First-principles data

r2SCAN+rVV10 gives a single Pt adatom on Ag(111) under 3% of biaxial compression (remark: this method missed its lab check on metal adatoms) an Eb of the adatom relative to the free atom (negative = bound) of -3.968 eV. transition-state theory on RPBE with r2SCAN+rVV10's prefactor predicts that a single Cr atom adsorbed at an A-type, square-microfaceted step of Ir(111) (remark: the same calculation in r2SCAN+rVV10 missed its lab check on barriers; the prefactor is assumed, and may be tenfold off) has a push-out rate per path for descending the step at 25 °C of 1.0 s⁻¹, a push-out rate per path for descending the step at 100 °C of 310 s⁻¹, a push-out rate per path for descending the step at 250 °C of 210000 s⁻¹ and a push-out rate per path for descending the step at 400 °C of 8e+06 s⁻¹. HSE06 on r2SCAN geometries predicts that an O atom (neighbours Ga at 1.87 Å (which has 3 O), Zn at 1.88 Å (3 O), Zn at 2.10 Å (4 O), Zn at 2.23 Å (4 O); 4.03 Å from the defect) at an O vacancy holding one H (charge 0; as H on metal; the missing O was bonded to 2 Ga and 2 Zn; nearest metals Zn at 2.0 Å, Zn at 2.1 Å, Ga at 2.1 Å, Ga at 2.3 Å and Zn at 3.1 Å) in amorphous phase of In-Ga-Zn-O with 1:3:6 cation stoichiometry (remark: a learned potential made the glass; this form is never the stable one in HSE06) has an atomic s spin population ρs in the PAW sphere of 0.005 electrons and a p spin population ρp inside the atom's PAW sphere of 0.061 electrons. r2SCAN meta-GGA gives the N-Al pair (NO–AlMg) in rocksalt MgO (in its lowest form at each charge) (remark: not checked against measurements) a ΔV_rel (q = +1, EF = EV) of -0.5 Å3 and a defect relaxation volume in charge state +1 at EF = E_CBM of 9.3 Å3. r2SCAN meta-GGA gives a Ge vacancy near the interface of HfO2 on Ge(001) (0.5 Å into the Ge from interface 1, the upper (001) face of Ge against HfO2, at a site bonded to 2 Ge + 2 O) (remark: one site in one model; includes a wider rearrangement of the stack; not converged with the cell's size; the same calculation in HSE06 missed its lab check) an effective correlation energy U_eff at charge state -1 of 0.91 eV, an effective correlation energy U_eff at charge state -2 of -0.53 eV and an effective correlation energy U_eff at charge state -3 of 0.23 eV. RPBE//r2SCAN+rVV10 gives the reaction N(surface) + 3 HCl(g) → 3 Cl(surface) + NH3(g) on initially bare ZrN(100), after replacing 4.8 N per nm² by 3 Cl each (0.84 nm² cell) (remark: not checked against measurements; a rebuilt layer, which a real surface needn't reach) a mean differential reaction energy over the range from zero to this coverage of -2.00 eV and an average reaction energy from 2.4 per nm² to this coverage of -1.01 eV. BEEF-vdW on rescaled rev-vdW-DF2 geometries gives subsurface interstitial F under the Al-terminated NiAl(100) surface (the most weakly bound atom of an adsorbed layer of 4.5 F atoms/nm² (3 per cell), with the others left on the surface, most stable site up to 2.15 Å deep) (remark: the same calculation in rev-vdW-DF2 missed its lab check on pure metals; metastable, as a structure with another adatom moved lies lower; reference state: metastable, as a structure with another adatom moved lies lower) an energy relative to adsorbed F of 3.84 eV. r2SCAN meta-GGA gives the H-Al pair (H_i–Al_Ti) in rutile TiO2 in P42/mnm (charge 0) (remark: such values missed their lab check) an O 1s EB(defective) − EB(pristine) in the initial-state picture for an atom 1.0 Å from the defect centre of 0.67 eV, an O 1s EB(defective) − EB(pristine) in the initial-state picture for an atom 1.7 Å from the defect centre of -0.20 eV, an O 1s EB(defective) − EB(pristine) in the initial-state picture for an atom 2.1 Å from the defect centre of -0.22 eV, an O 1s EB(defective) − EB(pristine) in the initial-state picture for an atom 2.3 Å from the defect centre of -0.23 eV, an initial-state O 1s core-level binding-energy shift relative to the perfect crystal (single atom 2.7 Å from the defect center, lower value of the 2 inequivalent sites at that distance) of -0.16 eV and an initial-state O 1s core-level binding energy shift relative to the pristine crystal for an atom 2.7 Å from the defect center (higher value of 2 inequivalent site types at that distance) of -0.07 eV.